Calculated properties

MgS (space group R3m) by DD-r2SCANH -> theoretical band gap 5.66 eV
Ta2YSi2C (space group P4/mmm) by SevenNet-l3i5 (machine-learned potential) -> B_0 131 GPa
AlIn2P2As (space group I-4m2), +1.6% equibiaxial strain in (001), other strain components zero by r²SCAN (remark: without LO-TO splitting) -> maximum zone-center phonon frequency (no LO-TO splitting) 385 cm⁻¹
NaCdP (space group P63/mmc) by r²SCAN -> volumetric mass density 4.079 g/cm³, mean NN distance 2.762 Å, a-axis length 4.360 Å, length of lattice vector c 8.228 Å, average distance from the Na site to its 12 nearest neighbors 3.251 Å